First-principles data

| formula | space group | theory | result |
|---|---|---|---|
| ThTcAl | No. 62 | DFT-r2SCAN | per-atom electron population of the occupied Al(3p) states 1.9; mean energy of the filled aluminum 3p states measured from the Fermi level -2.35 eV |
| WRu2Ir | No. 63 | DFT-r2SCAN | Ru–Ru nearest-neighbor distance 2.67 Å; first-neighbor distance r(W–Ru) 2.69 Å; first-neighbor distance r(Ru–Ir) 2.70 Å |
| Cu4Al | No. 87 | DFT-r2SCAN | small-sphere absorption in water over the 400–700 nm range 27 μm²/μm³; small-sphere absorption in water over the 700–1350 nm range 0.81 μm²/μm³ |
| Y4Ni2Ag5 | No. 10 | DFT-r2SCAN | elastic constant C11 120 GPa; elastic constant C12 55.1 GPa; elastic constant C13 62.0 GPa; elastic constant C22 90.6 GPa; elastic constant C23 69.7 GPa; elastic constant C33 94.2 GPa |